Calculated properties

Task: estimate the HSE06 ΔSCF on r²SCAN geometries result for Y on Ca's site next to interstitial F in CaF2 in Fm-3m (charge 0, atom: Y with 9 F at 2.27 to 2.37 Å, part of the defect) (remark: such values missed their lab check, which had only other elements).
Answer: core-level Y 3d binding-energy shift (relative to Y on Ca's site at charge +1) -0.64 eV

Task: estimate the r²SCAN ΔSCF result for interstitial hydrogen next to aluminum incorporated on the yttrium sublattice in cubic yttrium oxide (charge +1, on the Y site with 6 O at 2.25 to 2.33 Å, atom: Y with 6 O at 2.22 to 2.46 Å, 4.0 Å from the defect) (remark: such values missed their lab check, which had only other elements).
Answer: core-level Y 3d binding-energy shift (relative to the same site in the perfect crystal) 0.56 eV, core-level Y 3d binding-energy shift (relative to the mean over Y's sites in the perfect crystal) 0.53 eV, initial-state part of the Y 3d shift (relative to the same site in the perfect crystal) 0.57 eV and final-state (screening) part of the Y 3d shift (relative to the same site in the perfect crystal) -0.01 eV

Task: estimate the r²SCAN ΔSCF result for yttrium incorporated on the zirconium sublattice next to silicon incorporated on the zirconium sublattice in monoclinic zirconia in P21/c (charge -1, atom: Y with 7 O at 2.14 to 2.39 Å, part of the defect) (remark: such values missed their lab check, which had only other elements).
Answer: core-level Y 3d binding-energy shift (relative to Y on Zr's site at charge -1) 0.43 eV, initial-state part of the Y 3d shift (relative to Y on Zr's site at charge -1) 0.43 eV and final-state (screening) part of the Y 3d shift (relative to Y on Zr's site at charge -1) 0.00 eV